Computed values

Compound  Case  Theory  Remark  Result
Si(111) covered by 1 ML H (one per top Si atom)  etch step (*Si)SiH2F + HF(g) → *SiH + SiH2F2(g) (HF breaking the last Si-Si back bond), 1.15 nm^2 surface supercell  transition-state theory on RPBE//r2SCAN+rVV10  r2SCAN+rVV10 missed its lab check on barriers  log10 r (r in s⁻¹ per free site) from the gas phase at 1 Torr, 25 °C -20.6; log10 r (r in s⁻¹ per free site) from the gas phase at 1 Torr, 250 °C -10.7; log10 r (r in s⁻¹ per free site) from the gas phase at 1 Torr, 600 °C -5.3
β-Si3N4(0001) with 6.0 NH2 and 6.0 NH per nm²  reaction Mo(CO)6 → Mo(CO)5* + CO (neutral ligand's displacement), 1.50 nm² cell  transition-state theory on r2SCAN+rVV10  not checked against measurements  log10 r (r in s⁻¹ per free site), from the gas phase at 1 Torr and 100 °C -12.5; log10 r (r in s⁻¹ per free site), from the gas phase at 1 Torr and 200 °C -9.6; log10 r (r in s⁻¹ per free site), from the gas phase at 1 Torr and 300 °C -7.7; log10 r (r in s⁻¹ per free site), from the gas phase at 1 Torr and 400 °C -6.4; log10 of the surface reaction rate constant in s⁻¹, starting from the adsorbed state, at 100 °C -5.8; log10 of the surface reaction rate constant in s⁻¹, starting from the adsorbed state, at 200 °C -1.9
α-cristobalite SiO2(101) with 4.9 single silanols per nm²  etch step (*O)2SiF2 + H2O(g) → (*O)SiF2(OH) + *OH (H2O breaking the Si-O back bond; once the site has reacted with 1 HF), 1.63 nm² cell  transition-state theory on ωB97M-V//r2SCAN+rVV10 with a CCSD(T) cluster correction  r2SCAN+rVV10 missed its lab check on barriers; a higher saddle may lie on the way  log10 r (r in s⁻¹ per free site) from the gas phase at 1 Torr, 25 °C -12.9; log10 r (r in s⁻¹ per free site) from the gas phase at 1 Torr, 250 °C -6.7; log10 r (r in s⁻¹ per free site) from the gas phase at 1 Torr, 600 °C -3.3; log10 of the surface reaction rate constant in s⁻¹ at 25 °C, from the adsorbed state -12.1; log10 of the surface reaction rate constant in s⁻¹ at 250 °C, from the adsorbed state -1.7; log10 of the surface reaction rate constant in s⁻¹ at 600 °C, from the adsorbed state 3.8
dimerized Si0.5Ge0.5(100)-(2×1) with all dimer atoms singly capped by chlorine  etch step (*Ge)2(*GeCl)SiCl + HCl(g) → (*Ge)(*GeCl)SiCl2 + *GeH (HCl breaking the Si-Ge back bond), Si center, neighbors before reaction Cl (2.04 Å), Ge (2.38 Å), Ge (2.39 Å) and Ge (2.46 Å), scission of the 2.38 Å bond, 1.22 nm² cell  transition-state theory on r2SCAN+rVV10  this method missed its lab check on barriers; one random arrangement of the alloy  log₁₀ of the barrier-crossing rate (s⁻¹ per free site) from the gas phase at 25 °C and 1 Torr -22.1; log₁₀ of the barrier-crossing rate (s⁻¹ per free site) from the gas phase at 250 °C and 1 Torr -11.4; log₁₀ of the barrier-crossing rate (s⁻¹ per free site) from the gas phase at 600 °C and 1 Torr -5.6; log10 k (k in s⁻¹, reaction from the adsorbed state, 25 °C) -15.9; log10 k (k in s⁻¹, reaction from the adsorbed state, 250 °C) -4.4
SnF4(001) facet  ligand transfer F* + SiCl4 → Cl* + SiFCl3, which hands Cl to a top Sn atom (originally bonded to 6 F), 1.65 nm^2 surface supercell  transition-state theory on HSE06-D3(BJ)//r2SCAN+rVV10  r2SCAN+rVV10 missed its lab check on barriers  log10 r (r in s⁻¹ per free site) from the gas phase at 1 Torr, 150 °C -9.3; log10 r (r in s⁻¹ per free site) from the gas phase at 1 Torr, 250 °C -7.4; log10 r (r in s⁻¹ per free site) from the gas phase at 1 Torr, 350 °C -6.1; log10 of the surface reaction rate constant in s⁻¹ at 150 °C, from the adsorbed state -1.3; log10 of the surface reaction rate constant in s⁻¹ at 250 °C, from the adsorbed state 1.2; log10 of the surface reaction rate constant in s⁻¹ at 350 °C, from the adsorbed state 2.9
clean Ge(111)-2x2, adatom model  reaction PH3(g) → PH2* + H* (dissociative adsorption; PH2 goes to the Ge rest atom and H to the Ge adatom) at an adatom and the nearest rest atom (bare Ge and bare Ge), periodic surface cell, 1.66 nm²  transition-state theory on rev-vdW-DF2//r2SCAN+rVV10  r2SCAN+rVV10 missed its lab check on barriers  log10 r (r in s⁻¹ per free site), from the gas phase at 1 Torr and 300 °C 0.2; log10 r (r in s⁻¹ per free site), from the gas phase at 1 Torr and 400 °C 0.5; log10 r (r in s⁻¹ per free site), from the gas phase at 1 Torr and 500 °C 0.8
fluorinated m-HfO2(-111) with 18.3 F/nm²  ligand transfer F* + In(CH3)3 → CH3* + InF(CH3)2, which hands CH3 to a top Hf atom (originally bonded to 5 F and 3 O), 1.31 nm^2 surface supercell  transition-state theory on HSE06-D3(BJ)//r2SCAN+rVV10  r2SCAN+rVV10 missed its lab check on barriers; a barrierless path may exist; a lower path may exist; the products lie above the transition state; the starting site has a lower form; the surface is metastable, as it has a lower form  log10 r (r in s⁻¹ per free site) from the gas phase at 1 Torr, 150 °C 0.5; log10 r (r in s⁻¹ per free site) from the gas phase at 1 Torr, 250 °C 0.3; log10 r (r in s⁻¹ per free site) from the gas phase at 1 Torr, 350 °C 0.2; log10 of the surface reaction rate constant in s⁻¹ at 150 °C, from the adsorbed state 4.7; log10 of the surface reaction rate constant in s⁻¹ at 250 °C, from the adsorbed state 5.9; log10 of the surface reaction rate constant in s⁻¹ at 350 °C, from the adsorbed state 6.8
H-terminated GaP(001)-(2×2)  reaction Ga(CH3)3(g) + H* → Ga(CH3)2* + CH4(g) (exchange with a surface group; the molecule's C atom bonds to the surface group's H atom, and the rest of the molecule stays on the surface) at a surface P atom, one H per dimer, 1.18 nm² cell  transition-state theory on r2SCAN+rVV10  not checked against measurements  log10 r (r in s⁻¹ per free site), from the gas phase at 1 Torr and 400 °C -1.8; log10 r (r in s⁻¹ per free site), from the gas phase at 1 Torr and 550 °C -1.4; log10 r (r in s⁻¹ per free site), from the gas phase at 1 Torr and 700 °C -1.1; log10 of the surface reaction rate constant in s⁻¹, starting from the adsorbed state, at 400 °C 4.5; log10 of the surface reaction rate constant in s⁻¹, starting from the adsorbed state, at 550 °C 6.0; log10 of the surface reaction rate constant in s⁻¹, starting from the adsorbed state, at 700 °C 7.0
otherwise unpassivated GaAs(110) surface  reaction PH3(g) + CH3* → PH2* + CH4(g) (exchange with a surface group; the molecule's H atom bonds to the surface group's C atom, and the rest of the molecule stays on the surface) at a surface Ga atom, with an H-terminated As neighbour, 1.35 nm² supercell  transition-state theory on r2SCAN+rVV10  not checked against measurements  log10 r (r in s⁻¹ per free site), from the gas phase at 1 Torr and 400 °C -0.6; log10 r (r in s⁻¹ per free site), from the gas phase at 1 Torr and 550 °C -0.1; log10 r (r in s⁻¹ per free site), from the gas phase at 1 Torr and 700 °C 0.3; log10 of the surface reaction rate constant in s⁻¹, starting from the adsorbed state, at 400 °C 3.5; log10 of the surface reaction rate constant in s⁻¹, starting from the adsorbed state, at 550 °C 5.0; log10 of the surface reaction rate constant in s⁻¹, starting from the adsorbed state, at 700 °C 6.1
clean (10-10) facet of AlN  etch step CHF3(g) → CF2 (near the surface, with no covalent bond to it) + F (on 1 Al) + H (on 1 N) (CHF3 breaking its C-F bond), supercell cross-section 0.93 nm²  transition-state theory on HSE06-D3(BJ)//r2SCAN+rVV10  not checked against measurements  log₁₀ of the barrier-crossing rate (s⁻¹ per free site) from the gas phase at 250 °C and 1 Torr 4.7; log₁₀ of the barrier-crossing rate (s⁻¹ per free site) from the gas phase at 600 °C and 1 Torr 3.9; log10 k (k in s⁻¹, reaction from the adsorbed state, 25 °C) 7.4; log10 k (k in s⁻¹, reaction from the adsorbed state, 250 °C) 9.9; log10 k (k in s⁻¹, reaction from the adsorbed state, 600 °C) 11.3